Simulation summary

crystal & case & theory & remark & result \\
\hline
SiH3OC(CH3)(CHC(CH3)(O)) adsorbed on Si-terminated MnP-type RhSi(011) (axes b < a < c) & - & optB88-vdW//rev-vdW-DF2 & the same calculation in rev-vdW-DF2 missed its lab check; a lower, chelated state may have been missed & adsorbate binding energy (negative = attractive) -2.07 eV; ΔE$_{form}$ (ref. CH$_{4}$(g), H$_{2}$O(g), SiH$_{4}$(g), H$_{2}$(g)) 2.93 eV \\
the gas-phase oxidative addition IrCp(CO) + SiH2Cl2 → Ir(SiH2Cl)CpCl(CO) & - & r2SCAN-D4//ωB97X-D3(BJ) & the same calculation in ωB97M-V missed its lab check on transition metals' reaction enthalpies; strong spin-orbit coupling is left out & enthalpy of reaction at 298 K -206.5 kJ mol⁻¹ \\
3C-SiC & C vacancy adjacent to the Si vacancy, 3C polytype, charge -1, spin 1/2, about Cs symmetry & r2SCAN on HSE06 geometries & - & combined contribution of all carbon atoms to the net spin magnetisation 0.98 electrons; combined contribution of all silicon atoms to the net spin magnetisation 0.01 electrons \\
Ti(CH$_{3}$CH(CH$_{2}$)CH$_{3}$)Cl$_{3}$* dissociation to TiCl$_{3}$* and CH$_{3}$CH(CH$_{2}$)CH$_{3}$* on Al-terminated Al$_{3}$Ti(110) & - & rev-vdW-DF2 & this method puts whole depositions too far uphill & ΔE$_{r}$ (each adsorbed species calculated separately) 0.29 eV \\